Computed values

formula, system, theory, remark, result
interstitial H close to the interface of HfO2 on the In-terminated (001) surface of InAs, "1.3 Å into the InAs from interface 1, the upper cation-terminated (001) face of InAs against HfO2, bonded to 1 O at charge +1, bonded to 1 O at charge -1, Fermi level at the VBM of InAs, against H2 molecules", HSE06, one site in one model; its depth differs with its charge; not checked against measurements, formation energy (charge +1) -1.25 eV
atomic O adsorbed on Ir(111) precovered with 1.9 hfac per nm², "1.61 nm² cell, hfac: hexafluoroacetylacetonate", r²SCAN+rVV10//rev-vdW-DF2, the same calculation in rev-vdW-DF2 missed its lab check on clean surfaces, formation energy (against H2O(g) and H2(g)) 0.57 eV
Rh(CH2CHCH2) on Rh(100), -, r²SCAN+rVV10//rev-vdW-DF2, the same calculation in rev-vdW-DF2 missed its lab check, "formation energy (against Rh(s), CH4(g) and H2(g)) 2.53 eV"
near-interface carbon interstitial in SiO2/4H-SiC(1-100), "0.6 Å into the amorphous SiO2 from interface 2, bonded to 1 O + 1 Si at charge +2, bonded to 3 Si at charge -2, Fermi level at the VBM of 4H-SiC, against graphite", HSE06, one site in one model; not checked against measurements, formation energy (charge +2) 3.93 eV; formation energy (charge +1) 3.63 eV; formation energy (charge 0) 4.35 eV
Al(C2H5)(acac)/Al-terminated Ni2Al3(10-11), acac: acetylacetonate, rev-vdW-DF2, this method missed its lab check, "formation energy (against Al(s), CH4(g), H2O(g) and H2(g)) 2.55 eV"
interstitial O near the interface of amorphous HfO2 on amorphous InGa3Zn2O8, "2.5 Å into the amorphous HfO2 from interface 1, bonded to 2 Hf + 1 O at charge +2, bonded to 3 Hf + 1 Zn at charge -2, Fermi level at the VBM of amorphous InGa3Zn2O8, against O2 molecules", HSE06, one site in one model; includes a wider rearrangement of the stack; the defect moves or rebonds away from this site; not checked against measurements, formation energy (charge -2) 5.82 eV
SiH2I adsorbed on Si-terminated MnP-type RhSi(011) (axes b < a < c) precovered with 12.6 Si per nm², 1.58 nm² cell, optB88-vdW//rev-vdW-DF2, the same calculation in rev-vdW-DF2 missed its lab check on clean surfaces; the search may have missed a lower arrangement of the layer, "formation energy (against SiH4(g), HI(g) and H2(g)) -1.61 eV; change in adsorption energy from the clean surface (positive if weaker) 0.62 eV"
CH2OH adsorbed on the Ru(10-15) surface precovered with 8.9 × 10^14 O atoms/cm², simulation cell of 1.35 nm² in the surface plane, rev-vdW-DF2, this method missed its lab check on clean surfaces; the search may have missed a lower arrangement of the layer, "formation energy (against CH4(g), H2O(g) and H2(g)) 0.77 eV; change in adsorption energy from the clean surface (positive if weaker) 0.41 eV"
SiH3SiHSiH3 adsorbate on Si-terminated TaSi2(10-12) bearing 9.2 Cl atoms nm⁻², simulation cell of 1.53 nm² in the surface plane, r²SCAN+rVV10//rev-vdW-DF2, "the same calculation in rev-vdW-DF2 missed its lab check on clean surfaces; the surface itself rearranges; the layer rearranges into a higher form than its reference, and a lower one may exist; the layer has a lower arrangement that the search missed; may include a further rebuilding of the surface; the layer is metastable", formation energy (against SiH4(g) and H2(g)) 0.66 eV
C(O)CCH2CH2CHCCH2CH2 ring adsorbed on Pt(111), -, RPBE//rev-vdW-DF2, the same calculation in rev-vdW-DF2 missed its lab check, "formation energy (against H2O(g), CH4(g) and H2(g)) 11.11 eV"
"SiCl2N(CH3)2/NiSi(010) (Ni/Si-terminated, axis convention b < a < c)", -, optB88-vdW//rev-vdW-DF2, the same calculation in rev-vdW-DF2 missed its lab check, "formation energy (against CH4(g), NH3(g), SiH4(g), HCl(g) and H2(g)) -1.95 eV"
CH2CHCH2-precovered Mo(110) (2.7 CH2CHCH2 per nm²) with adsorbed CH2, simulation cell of 1.12 nm² in the surface plane, r²SCAN+rVV10//rev-vdW-DF2, the same calculation in rev-vdW-DF2 missed its lab check on clean surfaces, formation energy (against CH4(g) and H2(g)) 0.15 eV; change in adsorption energy from the clean surface (positive if weaker) -0.05 eV